gas-phase formation of ScBrCl$_2$ and HCl from ScCl$_3$ and HBr by protonolysis by ωB97X-D3(BJ) → reaction entropy change ΔS at 298 K and a pressure of 1 bar 6.9 J/(mol K), zero-point energy difference (products minus reactants) 1.0 kJ mol⁻¹
uncoated NiAl(110) substrate, ordered monolayer of the thiol C11H22S (R-SH → RS* + ½ H2, R = undec-10-enyl) by optB88-vdW on rev-vdW-DF2 geometries (remark: not checked against measurements; a small difference, which magnifies errors) → reaction energy ΔE$_r$ per molecule inserted into the monolayer (from 3.46 to 4.33 molecules/nm², negative if downhill) -2.2 eV
titanium disilicide (TiSi$_2$) (Cmcm), P interstitial migration, at rest P takes a site of Si and pushes that atom out, in the fastest direction, along [001], under 1 bar each of PH3 and H2, as if the solution stayed dilute and no compound formed by r²SCAN+rVV10 + harmonic transition-state theory on rescaled r²SCAN geometries and vibrations (remark: not checked against measurements; the lowest interstitial has a host atom off its site, which may take a high barrier to reach; in the undisturbed crystal it would dissolve less, bind to vacancies more strongly and perhaps move faster; one saddle of the network is mostly a move of host atoms, with an assumed prefactor; a lower path may have been missed; reaching this path from the most stable site may cost more) → log₁₀[Φ/(atoms m⁻¹ s⁻¹)] at 100 °C -46.7, log₁₀[Φ/(atoms m⁻¹ s⁻¹)] at 400 °C -15.8, log₁₀[Φ/(atoms m⁻¹ s⁻¹)] at 800 °C -1.4
Ta$_2$AlC (P6$_3$/mmc), F at a vacancy trap on the Ta sublattice, F next to 3 Al and 1 Ta by PBEsol on rescaled r²SCAN geometries (remark: not checked against measurements) → E$_b$ of interstitial F to the vacancy (no ZPE, E$_b$ > 0 for attraction) 0.88 eV, F–vacancy binding energy (relative to interstitial F, positive for attraction, with r2SCAN ZPE correction) 0.87 eV
GaAs(110) clean surface, reaction H2Se(g) → SeH* + H* (dissociative adsorption; SeH goes to the Ga atom and H to the As atom) at two bonded surface atoms (bare Ga and bare As), 1.35 nm² cell by ωB97M-V//r²SCAN+rVV10 (remark: not checked against measurements) → adsorption energy before reaction (negative if bound) -0.73 eV, reaction energy from separated reactants to product -1.11 eV
amorphous 3:2:1 indium-gallium-zinc oxide, Zn atom (bonded to 4 O at 1.91 to 2.12 Å), defect-free, quenched sample 4 by HSE06 on r²SCAN geometries (remark: such values missed their lab check; a learned potential made the glass) → ⁶⁷Zn NQCC (C_Q) 32.5 MHz
OOH adsorbed on the Ir(111) surface with 3.1 preadsorbed acetylacetonate ligands per nm², 1.61 nm² cell, acac: acetylacetonate by optB88-vdW//rev-vdW-DF2 (remark: the same calculation in rev-vdW-DF2 missed its lab check on clean surfaces; the layer rearranges into a lower form than its reference; an adsorbed state may be short-lived; the layer has a lower arrangement that the search missed; the search may have missed a lower arrangement of the layer) → formation energy (reference species: H$_2$O(g), H$_2$(g)) 3.36 eV
HfZrO4 (Pc), Ga on Hf's site next to a vacancy of O, polar orthorhombic phase, Hf and Zr in alternate (001) planes, charge -2, spin 1/2, on the O site with 2 Hf and 1 Zr at a mean 2.11 Å, about C1 symmetry, nucleus: Ga with 2 O at 1.97 to 2.04 Å, part of the defect, 3.05 Å from the atom with the most spin by r²SCAN on HSE06 geometries (remark: the isotropic part lacks core polarization; in a test radical the isotropic part was over 25% off the all-electron value) → isotropic hf interaction constant a of ⁶⁹Ga 744 MHz, dipolar hyperfine coupling T(⁶⁹Ga) (A∥ = A$_{iso}$ + 2T) 58.8 MHz
zirconium monocarbide (ZrC) (Fm$\bar{3}$m), O interstitial, most stable site, O takes a site of C and pushes that atom out, O next to 6 Zr and 1 C, host C displaced off the lattice sites, O taken from O2 gas by RPBE on rescaled r²SCAN geometries (remark: not checked against measurements) → E$_{sol}$ (no ZPE) -0.72 eV, ZPE-corrected solution energy (ZPE from r2SCAN) -0.71 eV
α-cristobalite SiO$_2$(101) slab bearing 4.9 single silanols (≡Si-OH) per square nanometer of surface, band of the Si-O stretch of OH bonded to Si (mixed with the bend of OH bonded to Si; motion of the slab's own bonds; 9 modes per cell) at the reacting site before the step O-H* + Si(nPr)(OMe)3 → O-Si(nPr)(OMe)2* + MeOH, 1.6 nm² cell by rev-vdW-DF2 (remark: not checked against measurements) → absolute IR intensity A per cell (E-field perpendicular to the surface) 630 km/mol
cleavage of the SiHF-Si back bond (the Si-Si bond) by aqueous HF and H$_3$O⁺ on an edge of a ten-atom Si cluster capped with H, representing a Si(100) face, 3 further explicit waters, etchant at 1 mol/L, its parts already together, associative path by r²SCAN-D4/SMD//B3LYP-D4 (remark: this method missed its lab check) → G$_{rel}$ of the reactant complex (RC) at 25 °C, with the infinitely separated reactants set to zero 32.8 kJ mol⁻¹, ΔG$_{IM}$ relative to the sum of the isolated reactants (adduct intermediate, T = 25 °C) 52.1 kJ mol⁻¹, G$_{rel}$ of TS2 (Si–Si scission + 2 H transfers, 25 °C, zero at isolated reactants) 100.8 kJ mol⁻¹, ΔG of the product complex vs. separated reactants (25 °C) -52.2 kJ mol⁻¹
a Si vacancy near the interface of HfO2 on Si(001), 1.6 Å into the Si from interface 2, the lower (001) face of Si against HfO2, at a site bonded to 4 Si by HISS (remark: one site in one model; a metastable level in HSE06; a nearby site is lower; a lower state of another sort isn't counted; includes a wider rearrangement of the stack; not converged with the cell's size; a charge may be bound only by the small cell; the same calculation in HSE06 missed its lab check) → defect level (0/-1) above E$_V$ of silicon 0.48 eV
antipolar orthorhombic (Pbca) Hf$_{0.5}$Zr$_{0.5}$O$_2$ doped with 3.12 cat.% Ba, charge-compensated by oxygen vacancies on 1.56% of the O sites, clamped to the polar phase's (001) plane at 0% biaxial strain, in its own lowest orientation, one quasi-random Zr16Hf15BaO63 cell by r²SCAN+rVV10 (remark: not checked against measurements) → calculated E$_{gap}$ (counting any defect levels) 4.39 eV
amorphous In-Ga mixed oxide with a molar In-to-Ga ratio of 1:1, O atom (neighbours Ga at 1.86 Å (which has 5 O), In at 2.09 Å (5 O), In at 2.19 Å (6 O)), defect-free, quenched sample 5, 1 eV broadening, energy scale calibrated to ZnO's measured peak by LAK with a full core hole on r²SCAN geometries (remark: such values missed their lab check; a learned potential made the glass) → rising-edge energy at 0.25 Mb in the O K-edge absorption spectrum 531.57 eV, intensity-weighted mean energy of the O K-edge absorption (528–548 eV) 538.57 eV, X-ray absorption peak energy E$_p$ (O K edge, 1st of 2 peaks) 533.6 eV, O K-edge NEXAFS peak energy (2nd peak out of 2) 538.3 eV
A-lanthana, Ni on the La site, charge -1, spin 1, about C3v symmetry, nucleus: La with 7 O at 2.35 to 2.82 Å, 5.38 Å from the atom with the most spin by PBEsol on HSE06 geometries → Voronoi spin population of the atom 0.003 electrons
initially bare Ru(0001), after adding 15.9 O per nm², one impact of a neutral 25 eV Ar atom, incident along the normal, on a line that passes 0.79 Å from O 1.2 Å above the top and 0.77 Å from Ru at the top, slab at 0 K, depths below the host's highest atom, negative above it by r²SCAN molecular dynamics (remark: one trajectory, not a mean) → projectile KE after 56.9 fs 2.97 eV, projectile KE after 71.9 fs 3.67 eV, projectile KE after 86.9 fs 3.86 eV, projectile KE after 101.7 fs 3.86 eV
Pca2₁ HfO$_2$ with Ca on 6.25% and W on 6.25% of the cation sites, stress-free, one quasi-random Hf28Ca2W2O64 cell by r²SCAN+rVV10 → mean BEC of Ca 2.57 e, mean BEC of Hf 5.23 e, mean BEC of W 6.62 e, mean BEC of O -2.58 e
single Nb atom on freestanding monolayer 1H-WSe$_2$ with one W and its six coordinating Se atoms removed by rev-vdW-DF2 on r²SCAN+rVV10 geometries (remark: the same calculation in r2SCAN+rVV10 missed its lab check; includes a lasting relaxation of the sheet; the empty opening is metastable) → E$_{ads}$ at the most favorable site, referenced to the isolated atom, positive for binding 8.72 eV, ΔE at the most stable site, relative to an adatom on the defect-free sheet -6.73 eV
Mg_Ga complexed with Hf_Ga at the (21$\bar{3}$0) wall between 180° domains in wurtzite-structured GaN, an IDB* with a kink every 2½ cells, whose step moves those kinks, charge 0, defect at (0.333, 0.667, 0) and (-0.667, -0.333, 0) of the non-polar parent's cell, one defect per 87 Å² of wall by r²SCAN on r²SCAN+rVV10 geometries (remark: not checked against measurements) → maximum cumulative energy rise as the domain wall passes the defect, easier direction 1.263 eV, ΔE$_{barrier}$ for the DW to pass the defect, overall, harder direction 1.343 eV, total barrier to moving the same area of domain wall with no defect present 1.135 eV
interstitial H at the Σ5 (310)[001] symmetric tilt grain boundary in diamond-cubic Si, most stable interstitial site, charge 0, one solute atom per 0.94 nm² by r²SCAN (remark: not checked against measurements) → E$_{seg}$ vs. interstitial solute in bulk Si (E$_{seg}$ < 0: segregation favored) -0.52 eV
single S adatom on uncoated ZrN(100) by r²SCAN+rVV10 (remark: the program warned about an electronic state) → d$_{min}$(adatom–Zr) at the lowest-energy adsorption site 2.57 Å, height above the topmost atom of the clean surface at the most stable adsorption site 2.16 Å, Bader charge at the lowest-energy site -1.17 e, adatom spin moment magnitude (Hirshfeld) at the preferred adsorption site 0.00 μ_B
Ni3Sn4 (C2/m) by PBEsol (remark: not checked against measurements) → resistivity–mean free path product ρλ, xx component along a, constant-λ approximation 19.3 ×10⁻¹⁶ Ω m², (ρλ)_yy along b, constant mean free path 10.2 ×10⁻¹⁶ Ω m², zz component of the ρλ product, constant mean free path approximation 17.2 ×10⁻¹⁶ Ω m², ρ·λ figure of merit, xz component (constant mean free path) 4.99 ×10⁻¹⁶ Ω m², direction-averaged ρ₀λ product (constant mean free path approximation) 13.8 ×10⁻¹⁶ Ω m²
rhombohedral BTO, Y on the Ba site by HSE06 (remark: not converged with the cell's size; the host's gap is unsure; this method missed its lab check) → (+/0) level relative to the valence band maximum 3.57 eV, (+/0) level's depth below the conduction band minimum 0.59 eV
monoclinic zirconium dioxide, Ni on the Zr site, net spin 1 μB at charge -1 and 2 μB at charge -2 by r²SCAN (remark: the host also self-traps holes; from an extrapolated curve; such barriers missed their lab check, and real ones can be far lower) → classical hole trapping barrier from configuration-coordinate potential energy curves, defect charge -2 before capture 0.03 eV
an O vacancy with added H near the interface of SiO2 on relaxed Si0.25Ge0.75(001), 0.0 Å into the amorphous SiO2 from interface 1 by HSE06 (remark: one site in one model; not checked against measurements) → energy required to remove the H atom to a free neutral atom at fixed defect charge 0 1.03 eV, energy required to remove the H atom to a free neutral atom at fixed defect charge -1 4.23 eV, binding energy relative to an isolated H atom (positive if bound) with the Fermi level at the valence band maximum of Si$_{0.25}$Ge$_{0.75}$ 1.55 eV, E$_{bind}$(H) (isolated-atom reference, exothermic positive, E$_F$ at midgap of Si$_{0.25}$Ge$_{0.75}$) 1.34 eV, H binding energy E$_b$ (free-atom reference, positive if bound, E$_F$ at the Si$_{0.25}$Ge$_{0.75}$ CBM) 1.75 eV
ZrO$_2$ in the tetragonal P42/nmc structure with La replacing 3.12% of the cations and H replacing 1.56% of the anions, stress-free, one quasi-random Zr31LaO63H cell by LDA (remark: the same calculation in r2SCAN+rVV10 missed its lab check; functionals disagree widely) → mean static dielectric constant at fixed strain 42.5, smallest principal component of the clamped static dielectric tensor 20.7, intermediate principal static dielectric constant at constant strain 51.1, largest eigenvalue of the static dielectric tensor at fixed strain 55.7
sinoite (disilicon dinitride oxide), complex of a N-on-O antisite defect and a N-on-O antisite defect, charge -1, spin 1/2, about Cs symmetry, nucleus: N with 3 Si at 1.72 to 1.73 Å, 2.76 Å from the atom with the most spin, mean of 2 alike by DD-PBE0 on HSE06 geometries (remark: this charge is never the stable one) → ¹⁴N isotropic hyperfine coupling constant 1.71 MHz, ¹⁴N anisotropic hyperfine constant b (A∥ = a + 2b) 1.55 MHz, ¹⁴N NQCC -2.10 MHz, Voronoi spin population of the atom 0.024 electrons
SiHI$_2$* on CsCl-structured RuSi(110), Ru/Si-terminated, precovered with 5.1 I nm⁻², 0.97 nm² cell by optB88-vdW//rev-vdW-DF2 (remark: the same calculation in rev-vdW-DF2 missed its lab check on clean surfaces) → formation energy relative to HI(g), SiH$_4$(g) and H$_2$(g) -1.91 eV, E$_{ads}$ − E$_{ads}$(clean surface), positive if weaker 1.53 eV
a single P adatom on bare TiN(111), ending in Ti by transition-state theory on rev-vdW-DF2 (remark: the same calculation in r2SCAN+rVV10 missed its lab check on barriers; the search for paths was incomplete; the program warned about an electronic state) → per-path rate constant for hopping in the lowest-barrier direction at 25 °C 1.1e+09 s⁻¹, per-path rate constant for hopping in the lowest-barrier direction at 100 °C 6.3e+09 s⁻¹, per-path rate constant for hopping in the lowest-barrier direction at 250 °C 4.7e+10 s⁻¹, per-path rate constant for hopping in the lowest-barrier direction at 400 °C 1.5e+11 s⁻¹
SiH2CH3 adsorbed on Si-terminated TaSi2(10-12) precovered with 9.2 Cl per nm², 1.53 nm² cell by rev-vdW-DF2 (remark: the surface itself rearranges; the layer rearranges into a higher form than its reference, and a lower one may exist; an adsorbed state may be short-lived; the layer has a lower arrangement that the search missed; may include a further rebuilding of the surface; the layer is metastable) → net atoms-in-molecules (AIM) charge of the adsorbate 0.40 e, ΔΦ (after minus before adsorption) -0.45 eV, highest harmonic wavenumber of the adsorbate 3042 1/cm
amorphous 4:1:1 indium-gallium-zinc oxide, O atom (bonded to 1 In and 2 Ga at 1.83 to 2.12 Å), defect-free, quenched sample 5 by HSE06 on r²SCAN geometries (remark: such values missed their lab check; a learned potential made the glass) → ¹⁷O quadrupolar coupling constant C_Q 4.09 MHz
Mo(111) with subsurface interstitial B, 1.9 B atoms/nm², most stable site up to 2.15 Å deep by RPBE on rescaled rev-vdW-DF2 geometries (remark: the same calculation in rev-vdW-DF2 missed its lab check on pure metals; a host atom moved far off its site) → B absorption energy E$_{abs}$ referenced to gas-phase BH$_3$ − 3/2 H$_2$ (negative values are exothermic) -0.06 eV, ΔE vs. B(ads) 0.81 eV